First-principles data

[r²SCAN+rVV10] Nd4As3Te (space group Cmmm): volume = 28.3 Å³ per atom